DFT results

Task: estimate the r2SCAN+rVV10 result for orthorhombic Ca4BiS2 in No. 63.
Answer: mean electron mass 0.46 electron masses

Q: What does DFT-r2SCAN give for orthorhombic YIrSi in No. 62?
A: The elastic constant (C44) is 111 GPa, the elastic constant (C55) is 89.0 GPa and the elastic constant (C66) is 93.2 GPa.

Q: What does DFT-r2SCAN give for MgCuAgAl in F-43m?
A: The energy of formation is -0.14 eV per atom.

Task: estimate the DFT-r2SCAN result for Pd6B in C2/c.
Answer: width of hyperbolic range 0.00 eV and mean interband ε2 from 800 to 2500 nm 36

Task: estimate the r2SCAN+rVV10 result for tetragonal GdOBr in No. 129.
Answer: distance to the next valence band of its spin 0.03 eV

Q: What does DFT-r2SCAN give for tetragonal Ca2FeNi3P4 in No. 115?
A: The log moment slope with log volume is 1.12 and the hydrostatic bulk modulus is 115 GPa.

Task: estimate the DFT-r2SCAN result for hexagonal YAu2Al in No. 194.
Answer: resistivity times mean free path along worst axis 20.4 ×10⁻¹⁶ Ω m²

Q: What does DFT-r2SCAN give for triclinic Nb4CoRh5 in No. 2?
A: The nearest neighbours (Nb–Rh) is 2.63 Å and the nearest neighbours (Nb–Co) is 2.64 Å.

Task: estimate the DFT-r2SCAN result for rhombohedral Sc8AsP3Se4 in No. 166.
Answer: permittivity at 633 nm (ε1) 5.5 and permittivity at 633 nm (ε2) 5.4

Q: What does r2SCAN+U give for PbAcPuO6 in P-31c?
A: The quadrupole coupling size (O) is 3.20 MHz and the highest NQR line (O) is 0.956 MHz.

Task: estimate the DFT-r2SCAN result for monoclinic K2HfGe2O7 in No. 15.
Answer: quadrupole coupling size (Hf) 636 MHz, highest NQR line (Hf) 122 MHz, field gradient Vzz (Ge) 6.91 ×10²¹ V/m², field gradient's asymmetry (Ge) 0.32, quadrupole coupling size (Ge) 32.8 MHz and highest NQR line (Ge) 5.41 MHz

Task: estimate the DFT-HSE06 result for monoclinic Ag3ZnF8 in No. 8.
Answer: calculated band gap 2.25 eV

Task: estimate the r2SCAN+U result for monoclinic CrSn(PO4)2 in No. 11.
Answer: largest spin moment within a sphere 3.09 μB

Task: estimate the DFT-r2SCAN result for Y3Co8Al in R3m.
Answer: mean Bader basin volume (Y) 14.1 Å³, mean Bader basin volume (Co) 15.2 Å³ and mean Bader basin volume (Al) 13.7 Å³

Task: estimate the DFT-r2SCAN result for hexagonal Y3Ir2PtSn3 in No. 189.
Answer: mean interband ε2 from 800 to 2500 nm 21

Task: estimate the r2SCAN + spin-orbit coupling result for kyanite (Al2SiO5).
Answer: r2SCAN gap with the coupling 6.63 eV
When it is measured, the band gap is 9.4 eV (kyanite, 300 K, normal-incidence specular reflectance).